Computed values

## Ba3(AsO4)2 (R-3m)
a search for surface states (r2SCAN) results
calculated extent of occupied surface states into the band gap: 0.00 eV

## Mn2CoAl (F-43m)
r²SCAN results
calculated density: 6.54 g/cc
energy above the convex hull of competing phases: 29 meV per atom
cohesion energy: 3.98 eV/atom
density of states at the Fermi level: 0.22 per eV per atom

## Na2Ti4Nb4VN11 (R-3m, no. 166)
DFT-LDA results
remark: the magnetic order is undecided
max. atomic moment: 0.44 μB
μ_0M_s: 0.00 T
modulus of the electron spin polarization P(E_F): 0.00 %
lowest energy among non-FM spin configurations, referenced to FM: -3 meV per magnetic atom

## BaCaBe4N4 (P4/nbm, no. 125), (001) face
r²SCAN results
ionization potential (IP): 1.09 eV

## Nd2As3Se2 (C2/m, no. 12)
r2SCAN+rVV10 results
⟨γ⟩_Wulff: 0.69 J m⁻²
Wulff area ratio A_{hkl}/A_total for the dominant form: 31 %
ECS flatness: 1.32
degree of elongation of the equilibrium particle shape: 1.01
sphericity of the Wulff shape: 0.88
formation energy of a 5 nm nanoparticle: -1.252 eV/atom

## Ac2Pd2O7 (Fd-3m, no. 227)
r²SCAN results
E_form: -1.94 eV/atom

## Sc2Ta3N7 (C2/m, no. 12)
r²SCAN results
volume per atom: 14.8 A^3/atom

## Bi3O4F (I23)
HSE results
calculated lowest direct bandgap: 4.15 eV

## RbTaMoSe4 (Pmm2, no. 25)
r2SCAN+rVV10 results
net magnetic moment μ: 0.00 Bohr magnetons per atom

## Ta8W (I4/mmm)
r2SCAN+rVV10 results
rigidity modulus: 76 GPa
E-modulus: 203 GPa

## Cu3Ga4Se8 (Pm, no. 6), (100) face
r²SCAN results
r2SCAN molecular adsorption energy of H2O: -0.43 eV

## Be9C3N2 (I-4m2, no. 119)
r²SCAN results
bulk modulus B_0: 203 GPa

## Zn29PtTe24S6 (C2, no. 5), no spin
HSEsol results
volume per atom: 25.9 A^3/atom

## SrCuMg30O32 (P4/mmm, no. 123)
r2SCAN+U results
net magnetic moment μ: 0.00 Bohr magnetons per atom

## Nb4WSiB2 (I4/mcm, no. 140), (103) face
r²SCAN results
specific surface energy: 3.15 J m⁻²

## NaTi2(PO4)3 (R-3c)
HSE results
calculated E_g: 4.27 eV